Calculated properties

With r2SCAN, we obtain for sodium hexafluoroplatinate(IV) (Na<sub>2</sub>PtF<sub>6</sub>) (P321, no. 150) a maximum thickness-shear-mode (TSM) coupling coefficient k² of 0.3 %, a maximum effective transverse piezoelectric coefficient e<sub>31</sub>,f of 0.06 C/m² and a maximum piezoelectric energy-harvesting figure of merit (FOM) of 0.11 GPa.